First-principles data

Formula, Symmetry, Method, Result
Ti3N4, R-3m, r²SCAN, average volume per atom 9.9 Å³/atom
Ta2Os, P-3m1, SCAN, electronic density of states near the Fermi level (within about 0.2 eV) 0.340 states/eV per atom